First-principles data

Calculations on nitrogen at the Σ11 [1-10](113) symmetrical tilt grain boundary in body-centered cubic molybdenum (interstitial solute, areal density 3.04 nm⁻²) with r²SCAN yield a smallest distance between an nitrogen atom and any molybdenum atom of 2.09 angstrom, a Bader charge qB of the N impurity of -1.53 e and a grain boundary expansion relative to the clean boundary, measured along the boundary normal of 0.04 angstrom.